First-principles data

Calculations on RbInBr6 [P1] with r2SCAN+rVV10 shifted to the HSE06 gap yield a theoretical onset energy in excess of the band gap E_g of 0.03 eV, a direct absorption edge (α = 10 μm⁻¹) of 3.25 eV, a direct optical absorption coefficient α at λ = 589 nm of 0.00 per μm and an ideal solar cell efficiency for a 0.5 μm thick absorber with direct absorption only of 2.6 %.
Calculations on LiPSeS2 [C2/m] with r2SCAN shifted to the HSE06 gap yield a theoretical onset energy in excess of the band gap E_g of 0.33 eV, a direct absorption edge (α = 10 μm⁻¹) of 2.98 eV, a direct optical absorption coefficient α at λ = 589 nm of 0.00 per μm and an ideal solar cell efficiency for a 0.5 μm thick absorber with direct absorption only of 7.9 %.
With r2SCAN+rVV10 shifted to the HSE06 gap, we obtain for VHfAt6 [No. 162] a theoretical onset energy in excess of the band gap E_g of 0.15 eV, a direct absorption edge (α = 10 μm⁻¹) of 2.44 eV, a direct optical absorption coefficient α at λ = 589 nm of 0.00 per μm and an ideal solar cell efficiency for a 0.5 μm thick absorber with direct absorption only of 14.0 %.
Calculations on VCs2Br5 [No. 107] with r2SCAN+U+rVV10 shifted to the HSE06 gap yield a theoretical onset energy in excess of the band gap E_g of 0.27 eV, a direct absorption edge (α = 10 μm⁻¹) of 4.12 eV, a direct optical absorption coefficient α at λ = 589 nm of 0.00 per μm and an ideal solar cell efficiency for a 0.5 μm thick absorber with direct absorption only of 4.0 %.
With r2SCAN shifted to the HSE06 gap, we obtain for K3CrPu2S6 [C2/m] a theoretical onset energy in excess of the band gap E_g of 0.11 eV, a direct absorption edge (α = 10 μm⁻¹) of 1.97 eV and an ideal solar cell efficiency for a 0.5 μm thick absorber with direct absorption only of 26.3 %.
Calculations on IrPm6O12 [No. 148] with r2SCAN shifted to the HSE06 gap (remark: 4f levels left out) yield a theoretical onset energy in excess of the band gap E_g of 0.09 eV, a direct absorption edge (α = 10 μm⁻¹) of 2.36 eV, a direct optical absorption coefficient α at λ = 589 nm of 0.00 per μm and an ideal solar cell efficiency for a 0.5 μm thick absorber with direct absorption only of 17.5 %.
Calculations on Ba3NCl3 [No. 12] with r2SCAN+rVV10 shifted to the HSE06 gap yield a theoretical onset energy in excess of the band gap E_g of 0.36 eV, a direct absorption edge (α = 10 μm⁻¹) of 3.59 eV, a direct optical absorption coefficient α at λ = 589 nm of 0.00 per μm and an ideal solar cell efficiency for a 0.5 μm thick absorber with direct absorption only of 4.5 %.
Calculations on Sn2TeS3 [No. 12] with r2SCAN+rVV10 shifted to the HSE06 gap yield a theoretical onset energy in excess of the band gap E_g of 0.26 eV, a direct absorption edge (α = 10 μm⁻¹) of 2.24 eV, a direct optical absorption coefficient α at λ = 589 nm of 7.8 per μm and an ideal solar cell efficiency for a 0.5 μm thick absorber with direct absorption only of 24.6 %.
Calculations on WGa2MnO8 [No. 65] with r2SCAN+U shifted to the HSE06 gap yield a theoretical onset energy in excess of the band gap E_g of 0.67 eV, a direct absorption edge (α = 10 μm⁻¹) of 3.50 eV, a direct optical absorption coefficient α at λ = 589 nm of 0.00 per μm and an ideal solar cell efficiency for a 0.5 μm thick absorber with direct absorption only of 4.2 %.
With r2SCAN+rVV10 shifted to the HSE06 gap, we obtain for HoPr2Rb3Te6 [No. 12] (remark: 4f levels left out) a theoretical onset energy in excess of the band gap E_g of 0.76 eV, a direct absorption edge (α = 10 μm⁻¹) of 2.80 eV, a direct optical absorption coefficient α at λ = 589 nm of 0.00 per μm and an ideal solar cell efficiency for a 0.5 μm thick absorber with direct absorption only of 6.3 %.
Calculations on MoBaO3 [No. 20] with r2SCAN+U shifted to the HSE06 gap yield a theoretical onset energy in excess of the band gap E_g of 0.13 eV, a direct absorption edge (α = 10 μm⁻¹) of 1.73 eV, a direct optical absorption coefficient α at λ = 589 nm of 23 per μm and an ideal solar cell efficiency for a 0.5 μm thick absorber with direct absorption only of 29.3 %.
With r2SCAN+rVV10 shifted to the HSE06 gap, we obtain for CdTlTeCl [No. 156] a theoretical onset energy in excess of the band gap E_g of 0.07 eV, a direct absorption edge (α = 10 μm⁻¹) of 3.16 eV, a direct optical absorption coefficient α at λ = 589 nm of 0.00 per μm and an ideal solar cell efficiency for a 0.5 μm thick absorber with direct absorption only of 11.6 %.
With r2SCAN shifted to the HSE06 gap, we obtain for NaAg3O2 [Ibam] a theoretical onset energy in excess of the band gap E_g of 0.50 eV, a direct absorption edge (α = 10 μm⁻¹) of 3.65 eV, a direct optical absorption coefficient α at λ = 589 nm of 0.68 per μm and an ideal solar cell efficiency for a 0.5 μm thick absorber with direct absorption only of 15.9 %.
Calculations on MoNa2Cl6 [No. 148] with r2SCAN+U+rVV10 shifted to the HSE06 gap yield a theoretical onset energy in excess of the band gap E_g of 0.23 eV, a direct absorption edge (α = 10 μm⁻¹) of 2.62 eV, a direct optical absorption coefficient α at λ = 589 nm of 0.78 per μm and an ideal solar cell efficiency for a 0.5 μm thick absorber with direct absorption only of 22.2 %.
With r2SCAN+rVV10 shifted to the HSE06 gap, we obtain for InSbSe3 [No. 62] a theoretical onset energy in excess of the band gap E_g of 0.16 eV, a direct absorption edge (α = 10 μm⁻¹) of 2.25 eV, a direct optical absorption coefficient α at λ = 589 nm of 6.3 per μm and an ideal solar cell efficiency for a 0.5 μm thick absorber with direct absorption only of 24.0 %.
Calculations on Rh2BaF12 [No. 2] with r2SCAN+rVV10 shifted to the HSE06 gap yield a theoretical onset energy in excess of the band gap E_g of 0.02 eV, a direct absorption edge (α = 10 μm⁻¹) of 2.04 eV, a direct optical absorption coefficient α at λ = 589 nm of 25 per μm and an ideal solar cell efficiency for a 0.5 μm thick absorber with direct absorption only of 15.2 %.
With r2SCAN+rVV10 shifted to the HSE06 gap, we obtain for Sc2GeAt2 [No. 166] a theoretical onset energy in excess of the band gap E_g of 0.87 eV, a direct absorption edge (α = 10 μm⁻¹) of 1.30 eV and an ideal solar cell efficiency for a 0.5 μm thick absorber with direct absorption only of 4.7 %.
Calculations on VRb2IBr5 [No. 44] with r2SCAN+U+rVV10 shifted to the HSE06 gap yield a theoretical onset energy in excess of the band gap E_g of 0.25 eV, a direct absorption edge (α = 10 μm⁻¹) of 1.72 eV, a direct optical absorption coefficient α at λ = 589 nm of 9.4 per μm and an ideal solar cell efficiency for a 0.5 μm thick absorber with direct absorption only of 25.5 %.
With r2SCAN+rVV10 shifted to the HSE06 gap, we obtain for SrGeAs2 [C2/c] a theoretical onset energy in excess of the band gap E_g of 0.29 eV, a direct absorption edge (α = 10 μm⁻¹) of 1.85 eV, a direct optical absorption coefficient α at λ = 589 nm of 14 per μm and an ideal solar cell efficiency for a 0.5 μm thick absorber with direct absorption only of 26.0 %.
Calculations on vanadyl phosphate [No. 15] with r2SCAN shifted to the HSE06 gap yield a theoretical onset energy in excess of the band gap E_g of 0.29 eV, a direct absorption edge (α = 10 μm⁻¹) of 2.83 eV, a direct optical absorption coefficient α at λ = 589 nm of 0.00 per μm and an ideal solar cell efficiency for a 0.5 μm thick absorber with direct absorption only of 9.6 %.
With r2SCAN shifted to the HSE06 gap with spin–orbit coupling, we obtain for Np3KCs2O12 [No. 166] a theoretical onset energy in excess of the band gap E_g of 0.24 eV, a direct absorption edge (α = 10 μm⁻¹) of 3.08 eV, a direct optical absorption coefficient α at λ = 589 nm of 0.00 per μm and an ideal solar cell efficiency for a 0.5 μm thick absorber with direct absorption only of 10.4 %.
Calculations on VAlTlF6 [No. 74] with r2SCAN+U shifted to the HSE06 gap yield a theoretical onset energy in excess of the band gap E_g of 0.09 eV, a direct absorption edge (α = 10 μm⁻¹) of 7.23 eV, a direct optical absorption coefficient α at λ = 589 nm of 0.00 per μm and an ideal solar cell efficiency for a 0.5 μm thick absorber with direct absorption only of 7.2 %.
Calculations on PbGd2At2 [No. 164] with r2SCAN+rVV10 shifted to the HSE06 gap yield a theoretical onset energy in excess of the band gap E_g of 0.50 eV, a direct absorption edge (α = 10 μm⁻¹) of 0.90 eV, a direct optical absorption coefficient α at λ = 589 nm of 20 per μm and an ideal solar cell efficiency for a 0.5 μm thick absorber with direct absorption only of 4.7 %.
With r2SCAN shifted to the HSE06 gap, we obtain for erbium(III) sulfide [No. 62] (remark: 4f levels left out) a theoretical onset energy in excess of the band gap E_g of 0.71 eV, a direct absorption edge (α = 10 μm⁻¹) of 2.87 eV, a direct optical absorption coefficient α at λ = 589 nm of 1.1 per μm and an ideal solar cell efficiency for a 0.5 μm thick absorber with direct absorption only of 13.8 %.